RuIn3(100) slab in P4_2/mnm, top layer 2 In, then RuIn2 and, on the other side, top layer RuIn2, then RuIn2 / r2SCAN / avg. surface energy γ_s 1.31 J m⁻² / average isotropic surface stress (positive = tensile) 1.0 N/m
wurtzite gallium arsenide, zinc substitutional on gallium (Zn(Ga)), in the growth limit that most favours this defect / r2SCAN with HSE06 band edges / energy of formation for net charge 0 with the electron chemical potential at the VBM 0.39 eV / energy of formation for net charge -1 with the electron chemical potential at the VBM 0.43 eV
beta-Ga2Se3 in Cc, N on Se's site, site 4a at 0.16 0.08 0.38 / HSE06 (remark: further charges may be stable) / (0/-1) charge transition level above the VBM 0.09 eV / (0/-1) charge transition level below the CBM 2.02 eV
Sr4Rh in Cmce / r2SCAN+rVV10 / bulk interlayer spacing 7.38 Å / nearest atom-pair distance across the interlayer gap 4.35 Å
Y3CuGeSe7 in P63, Zr on Y's site, in the growth that favours it most / r2SCAN with HSE06 band edges / energy of formation for net charge +1 with the electron chemical potential at the VBM -0.17 eV / energy of formation for net charge 0 with the electron chemical potential at the VBM 1.48 eV / energy of formation for net charge -1 with the electron chemical potential at the VBM 3.72 eV
lithium hexathiohypodiphosphate (Li4P2S6) in P-3m1, missing phosphorus atom (V(P)), Wyckoff 2d, x = 1/3, y = 2/3, z = 0.82 / r2SCAN with HSE06 band edges (remark: further charges may be stable) / PL band width W(300 K) for hole capture by the -1 state 0.51 eV
Ti2ZnC in P63/mmc, (10-10) surface, ending in Zn (out of Ti2Zn) over 2 Ti (out of Ti2Zn) and 2 C / r2SCAN / E_vac − E_F 3.4 eV
indium antimonate (InSbO4) in P2_1/c, interstitial hydrogen atom (H(i)) / r2SCAN with HSE06 band edges / (+1/0) charge transition level above the VBM 2.71 eV / (+1/0) charge transition level below the CBM 0.02 eV
samarium iodate (Sm(IO3)3) in P2_1/c, calcium substitutional on samarium (Ca(Sm)) / r2SCAN with HSE06 band edges (remark: 4f levels left out) / (0/-1) charge transition level above the VBM 1.13 eV / (0/-1) charge transition level below the CBM 3.87 eV
B3 magnesium sulfide, missing sulfur atom (V(S)), in the growth limit that most favours this defect / r2SCAN with HSE06 band edges / ΔH_f (E_F = E_VBM + E_g/2) 1.33 eV
BiIn3S4 in Cc, missing sulfur atom (V(S)), 4a site (0.37, 0.22, 0.07), most favorable growth conditions for the defect / r2SCAN+rVV10 with HSE06 band edges (remark: further charges may be stable) / ΔH_f (E_F = E_VBM + E_g/2) -0.08 eV
monoclinic hafnia, yttrium substitutional on hafnium paired with a niobium substitutional on hafnium (Y(Hf)–Nb(Hf)) / HSE06 (remark: shallow levels aren't counted) / highest stable charge state 1 e / lowest charge at which the defect is stable -2 e